First-principles data

When a neutral missing Pd atom (5-fold site) in Pd2CaGeSi [P4/nmm] (30-atom cell) is calculated with HISS, the density of states within about 0.4 eV of the Fermi level is 0.354 states/eV per atom.
When La-site K (15-fold site) in CuLa3 [Pnma] (1 in 24) is calculated with GGA-PBEsol, the density of states within about 0.4 eV of the Fermi level is 1.306 states/eV per atom.
We ran LDA on AgPd2Ca3 [P4/mmm] and found that its density of states within about 0.4 eV of the Fermi level is 0.407 states/eV per atom.
When neutral interstitial La in PtLaSb [P63mc] (24-atom cell) is calculated with OFR2, the density of states within about 0.4 eV of the Fermi level is 0.432 states/eV per atom.
When a neutral Ni antisite on the Hf site in Al2Ni3PdHf2 [P-4m2] (32-atom cell) is calculated with SG4, the density of states within about 0.4 eV of the Fermi level is 0.639 states/eV per atom.
When a neutral Al vacancy (12-fold site) in TiPtAl5 [P4/mmm] (28-atom cell) is calculated with vdW-DF-cx, the density of states within about 0.4 eV of the Fermi level is 0.445 states/eV per atom.
When Au4ScCa [P4/mmm] is calculated with r2SCAN+SOC, the density of states within about 0.4 eV of the Fermi level is 0.428 states/eV per atom.
When Mg substituting for In in Pd3In [Pmmn] (1 in 8) is calculated with GGA-PBEsol, the density of states within about 0.4 eV of the Fermi level is 0.594 states/eV per atom.
We ran MS-B86bl on FeNaH3 [P63/mmc] and found that its density of states within about 0.4 eV of the Fermi level is 0.394 states/eV per atom, its spin polarisation near the Fermi level is -50.80 % and its largest spin moment on one atom is 1.795 μB.
We ran r²SCAN on a neutral missing Ga atom in AlGa2Sc2 [P4/mbm] (30-atom cell) and found that its density of states within about 0.4 eV of the Fermi level is 0.445 states/eV per atom.
When CuMnFe4O8 [F-43m] is calculated with r2SCAN+rVV10, the density of states within about 0.4 eV of the Fermi level is 0.451 states/eV per atom, the spin polarisation near the Fermi level is 62.13 % and the largest spin moment on one atom is 4.060 μB.
We ran HISS on Ti-site Fe in A15 AuTi3 (1 in 24) (remark: doubtful: the cell isn't fully relaxed) and found that its density of states within about 0.4 eV of the Fermi level is 0.419 states/eV per atom, its spin polarisation near the Fermi level is -7.48 %, its net spin moment of the cell is 2.304 μB and its largest spin moment on one atom is 3.368 μB.
When Ga-site In in Al3Ga2Mg2 [C2/m] (1 in 8) is calculated with HSE03, the density of states within about 0.4 eV of the Fermi level is 0.276 states/eV per atom.
When Sc-site Ti (site 2 of 3) in SnIr6Sc5 [C2/m] (1 in 10) is calculated with rev-vdW-DF2, the density of states within about 0.4 eV of the Fermi level is 0.337 states/eV per atom.
We ran HSE06 on Pb substituting for V in VPd3 [Pm-3m] (25% Pb) (remark: not the ground state) and found that its density of states within about 0.4 eV of the Fermi level is 0.477 states/eV per atom, its spin polarisation near the Fermi level is 40.59 %, its net spin moment of the cell is 5.892 μB and its largest spin moment on one atom is 2.091 μB.
We ran r²SCAN on a neutral Ba interstitial in BaCu3S3 [R-3] (28-atom cell) and found that its density of states within about 0.4 eV of the Fermi level is 0.428 states/eV per atom.
When Ti-site Hf (next to 9 Pd and 5 Ti) in Pd5Ti3 [P4/mmm] (1 in 12) is calculated with optB88-vdW, the density of states within about 0.4 eV of the Fermi level is 0.748 states/eV per atom.
When Sc4As3Se [Pm-3m] is calculated with BEEF-vdW, the density of states within about 0.4 eV of the Fermi level is 0.280 states/eV per atom.
We ran PBEsol+SOC on NiLu2BaO5 [Immm] and found that its density of states within about 0.4 eV of the Fermi level is 0.260 states/eV per atom, its largest spin moment on one atom is 1.075 μB and its largest orbital moment on one atom, in size is 0.090 μB.
We ran HISS on Hg substituting for In (12-fold site) in LaFeIn5 [P4/mmm] (1 in 20) (remark: not the ground state; doubtful: the cells may be in different spin or electronic states, so their differences needn't come from the stated change) and found that its density of states within about 0.4 eV of the Fermi level is 0.382 states/eV per atom, its spin polarisation near the Fermi level is 0.13 %, its net spin moment of the cell is 10.74 μB and its largest spin moment on one atom is 2.999 μB.
When BiSc4Te3 [Pmm2] is calculated with r2SCAN+SOC, the density of states within about 0.4 eV of the Fermi level is 0.606 states/eV per atom.
We ran r2SCAN+D3(BJ) on a neutral Ti antisite on the Al site in AlZnTi2 [P4/mmm] (32-atom cell) and found that its density of states within about 0.4 eV of the Fermi level is 0.932 states/eV per atom.
When As-site Sb in InTa4C2As [P-6m2] (1 in 4) is calculated with HSE06, the density of states within about 0.4 eV of the Fermi level is 0.323 states/eV per atom.
When BiBaO3 [P-1] is calculated with HSE06, the density of states within about 0.4 eV of the Fermi level is 0.004 states/eV per atom.
When In7Pd2Sc [I4/mmm] is calculated with GGA-PBEsol, the density of states within about 0.4 eV of the Fermi level is 0.348 states/eV per atom.
We ran HSE06 on a neutral missing Ti atom in Ti2HfSi2 [P4/mbm] (30-atom cell) and found that its density of states within about 0.4 eV of the Fermi level is 0.524 states/eV per atom.
When Pt11PdHf2Sc2 [I4/mmm] is calculated with GGA-PBEsol, the density of states within about 0.4 eV of the Fermi level is 0.447 states/eV per atom and the energy of mixing from ScHfPt6 and ScHfPd6 in the P4/mmm structure is -1.993 meV/atom.
When CoMoNbTi [F-43m] is calculated with HSE06, the density of states within about 0.4 eV of the Fermi level is 0.400 states/eV per atom.
We ran r2SCAN+rVV10 on Ba substituting for Sr in Sr2Pd4GeAs3 [C222] (1 in 6) and found that its density of states within about 0.4 eV of the Fermi level is 0.490 states/eV per atom.
When Zr-site Y in GaNiZr [P-62m] (1 in 9) is calculated with N12, the density of states within about 0.4 eV of the Fermi level is 0.520 states/eV per atom.
When SnZn4Au3Ca2 [P-4m2] is calculated with HSE06, the density of states within about 0.4 eV of the Fermi level is 0.338 states/eV per atom.
When Zr-site Hf (8-fold site) in Zr3Co2Si4 [C2/m] (11.1% Hf) is calculated with r2SCAN+rVV10, the density of states within about 0.4 eV of the Fermi level is 0.561 states/eV per atom.